Calculated properties

## InYO3 in P3m1
PBEsol results
wavenumber of the lowest-lying optical phonon at the Brillouin zone centre (negative if imaginary): 109.8 cm⁻¹
orientationally averaged electronic relative permittivity ε_r,∞: 5.048
direction-averaged n(0): 2.247

## 4H-ZnS
CHGNet 0.3.0 (machine-learned potential) results
wavenumber of the lowest-lying optical phonon at the Brillouin zone centre (negative if imaginary): 49.87 cm⁻¹

## LaSr in #187
PET-MAD-S 1.6 (machine-learned potential) results
wavenumber of the lowest-lying optical phonon at the Brillouin zone centre (negative if imaginary): 44.46 cm⁻¹

## ordered InP0.5Sb0.5 in #156, +1.5% uniaxial strain parallel to [0001]
LDA results
wavenumber of the lowest-lying optical phonon at the Brillouin zone centre (negative if imaginary): 37.11 cm⁻¹

## CoNiSn8 in C222
PBE results
wavenumber of the lowest-lying optical phonon at the Brillouin zone centre (negative if imaginary): 46.68 cm⁻¹

## PbMg2Se3 in P-3m1
PET-OMat-S (machine-learned potential) results
wavenumber of the lowest-lying optical phonon at the Brillouin zone centre (negative if imaginary): 55.42 cm⁻¹

## RbOH in #11
PBE+D3(BJ) results
remark: doubtful
wavenumber of the lowest-lying optical phonon at the Brillouin zone centre (negative if imaginary): -286.8 cm⁻¹

## PbSe in #63, -1.2% uniaxial strain parallel to [100]
GFN1-xTB (tight binding) results
remark: doubtful: it relaxed to a cell whose proportions differ from the given one's by over 8%
wavenumber of the lowest-lying optical phonon at the Brillouin zone centre (negative if imaginary): 20.98 cm⁻¹

## ZrHfN in #6
PET-OMat-S (machine-learned potential) results
wavenumber of the lowest-lying optical phonon at the Brillouin zone centre (negative if imaginary): 69.87 cm⁻¹

## GaAlSbBi in #156, -0.75% (0001) biaxial strain
PET-OMat-S (machine-learned potential) results
wavenumber of the lowest-lying optical phonon at the Brillouin zone centre (negative if imaginary): 35.13 cm⁻¹

## Pb4SSeTe2 in #160
PET-OMAD-S (machine-learned potential) results
wavenumber of the lowest-lying optical phonon at the Brillouin zone centre (negative if imaginary): 30.29 cm⁻¹

## ordered Si0.5Ge0.5 in #194
vdW-DF-C09 results
wavenumber of the lowest-lying optical phonon at the Brillouin zone centre (negative if imaginary): 130.9 cm⁻¹

## SnO2 in #155
PBE results
wavenumber of the lowest-lying optical phonon at the Brillouin zone centre (negative if imaginary): -48.97 cm⁻¹
orientationally averaged electronic relative permittivity ε_r,∞: 2.652
direction-averaged n(0): 1.629
n_e − n_o: 0.073
experiment: SnO2 (cassiterite (tetragonal), P42/mnm): size of the birefringence = 0.096; SnO2 (rutile, P42/mnm): electronic permittivity = 3.92 (low temperature), refractive index = 2.006

## WMo2 in P-3m1, +0.5% biaxial strain in the (0001) plane
PBEsol results
wavenumber of the lowest-lying optical phonon at the Brillouin zone centre (negative if imaginary): 175.2 cm⁻¹

## NiCoRu in #12
MACE-MPA-0 (machine-learned potential) results
wavenumber of the lowest-lying optical phonon at the Brillouin zone centre (negative if imaginary): 131.6 cm⁻¹

## NaK5Te3 in #189
PET-MAD-S 1.6+D3(BJ) (machine-learned potential) results
wavenumber of the lowest-lying optical phonon at the Brillouin zone centre (negative if imaginary): -48.27 cm⁻¹

## Au3Ga in Pm-3m
PET-OMat-S (machine-learned potential) results
wavenumber of the lowest-lying optical phonon at the Brillouin zone centre (negative if imaginary): 19.29 cm⁻¹

## ordered W0.5Mo0.5S2 in #187
rVV10 results
wavenumber of the lowest-lying optical phonon at the Brillouin zone centre (negative if imaginary): 27.45 cm⁻¹

## GaIn3NAs3 in #6
PET-OMAD-S (machine-learned potential) results
wavenumber of the lowest-lying optical phonon at the Brillouin zone centre (negative if imaginary): 37.66 cm⁻¹

## TiSiN2O in #9
SevenNet-l3i5 (machine-learned potential) results
wavenumber of the lowest-lying optical phonon at the Brillouin zone centre (negative if imaginary): 130.3 cm⁻¹

## t-Te, -2.25% (0001) biaxial strain
PET-OMat-S+D3(BJ) (machine-learned potential) results
wavenumber of the lowest-lying optical phonon at the Brillouin zone centre (negative if imaginary): 76.96 cm⁻¹

## rock-salt TiN, +3% (001) biaxial strain
GFN1-xTB (tight binding) results
wavenumber of the lowest-lying optical phonon at the Brillouin zone centre (negative if imaginary): 211.2 cm⁻¹

## AlCl3, 2D sheet, -2% in-plane biaxial strain
PET-MAD-S 1.6+D3(BJ) (machine-learned potential) results
wavenumber of the lowest-lying optical phonon at the Brillouin zone centre (negative if imaginary): 121.0 cm⁻¹

## Pd5Ba in #191
LDA results
wavenumber of the lowest-lying optical phonon at the Brillouin zone centre (negative if imaginary): 62.72 cm⁻¹

## GeSiO4 in Cmmm, +3% uniaxial strain along [010]
rigid-ion Morse (force field) results
wavenumber of the lowest-lying optical phonon at the Brillouin zone centre (negative if imaginary): 177.6 cm⁻¹

## YRh2Si2 in I4/mmm, at 2 GPa
PBEsol results
wavenumber of the lowest-lying optical phonon at the Brillouin zone centre (negative if imaginary): 142.0 cm⁻¹

## GaSe, 2D sheet, +1.6% in-plane biaxial strain
MACE-MPA-0 (machine-learned potential) results
wavenumber of the lowest-lying optical phonon at the Brillouin zone centre (negative if imaginary): 54.76 cm⁻¹

## Ta2CuHgO6 in #155
MACE-MPA-0 (machine-learned potential) results
wavenumber of the lowest-lying optical phonon at the Brillouin zone centre (negative if imaginary): 59.90 cm⁻¹

## L12 Ni3Pt, in the PtCu3 lattice
EAM (force field) results
wavenumber of the lowest-lying optical phonon at the Brillouin zone centre (negative if imaginary): 145.4 cm⁻¹

## Pb3HfZr2O9 in P3m1, -1.5% biaxial strain in the (0001) plane
PBEsol results
wavenumber of the lowest-lying optical phonon at the Brillouin zone centre (negative if imaginary): -38.85 cm⁻¹
orientationally averaged electronic relative permittivity ε_r,∞: 6.022
direction-averaged n(0): 2.454
n_e − n_o: -0.038

## TaYO4 in #115, in the InTaO4 lattice
PBEsol results
wavenumber of the lowest-lying optical phonon at the Brillouin zone centre (negative if imaginary): -144.5 cm⁻¹

## Mg2TiSiO6 in R3, +3% uniaxial strain along [0001], other dimensions held
PBE results
wavenumber of the lowest-lying optical phonon at the Brillouin zone centre (negative if imaginary): 206.3 cm⁻¹